Computed values

Within DFT-PBE, a (100) surface slab of In₂AlN₃ (thickness t ≈ 10 Å (ordered-cell indices), Sb substitution at the outermost In sites) is found to have a CBM depth below vacuum of 3.12 eV.